1. Ir2HfIn (space group I4/mmm), (112) facet: DFT-r2SCAN work function 4.40 eV
2. Cr11Se18 (space group P2/m): DFT-r2SCAN volumetric mass density 5.05 g/cm3, energy above the convex hull of competing phases 66 meV atom⁻¹, cohesive energy (E_coh) 3.62 eV/atom, density of states at the Fermi energy 0.23 per eV per atom